Computed values

Q: What does LDA give for the (20-21) face of HgInPb3Bi [P-6, #174]?
A: The E_surf is 0.48 J m-2.

Q: What does r²SCAN give for the (001) face of Gd2Fe3Ni7 [Cmmm, #65]?
A: The E_surf is 2.07 J m-2.

Q: What does r2SCAN+rVV10 give for the (12-35) face of SbTe4 [R-3m, #166]?
A: The E_surf is 0.23 J m-2.

Q: What does r2SCAN+rVV10 give for the (11-22) face of RbCuSe [P63/mmc, #194]?
A: The E_surf is 0.44 J m-2.

Q: What does r²SCAN give for the (310) face of Dy12Pb3SnB4 [Im-3m, #229]?
A: The E_surf is 1.33 J m-2.

Task: estimate the r2SCAN+rVV10 result for the (11-20) surface of CdBrCl [R3m].
Answer: E_surf 0.37 J m-2

Task: estimate the r2SCAN+rVV10 result for the (110) surface of CsTl3Sn4S6 [P21].
Answer: E_surf 0.28 J m-2

Q: What does r2SCAN+rVV10 give for the (0001) face of CsKSb [R-3m, #166]?
A: The E_surf is 0.24 J m-2.

Task: estimate the r²SCAN result for the (101) face of tetragonal triiron boride [I-4, #82].
Answer: E_surf 2.61 J m-2

Q: What does r²SCAN give for the (21-30) face of VWMo [P3m1, #156]?
A: The E_surf is 3.37 J m-2.

Q: What does r2SCAN+rVV10 give for the (110) surface of Ba3Bi2O [Cmcm]?
A: The E_surf is 0.52 J m-2.

Task: estimate the r²SCAN result for the (0001) face of CaHfGe2S6 [R3, #146].
Answer: E_surf 0.04 J m-2

Q: What does r²SCAN give for the (001) surface of FeNi2 [Cmmm]?
A: The E_surf is 2.59 J m-2.

Task: estimate the r2SCAN+rVV10 result for the (111) surface of Li2BeSnTe4 [I-42m] (remark: may be polar).
Answer: E_surf 0.49 J m-2

Q: What does r²SCAN give for the (021) face of Hf3TiNi2Pd2Ge4 [Cmm2, #35] (no spin)?
A: The E_surf is 1.97 J m-2.

Task: estimate the r2SCAN+rVV10 result for the (0001) face of ordered W0.5Mo0.5S2 [P-3m1, #164].
Answer: E_surf 0.18 J m-2